Simulation summary

| crystal | symmetry | system | functional | result |
|---|---|---|---|---|
| Y$_{2}$CS | R-3m | (10-14) surface | r2SCAN meta-GGA | ionization potential (IP) 3.67 eV |
| Mg$_{4}$NiO$_{5}$ | R-3m | - | r²SCAN+U | shear modulus G 121 GPa; modulus of elasticity 294 GPa |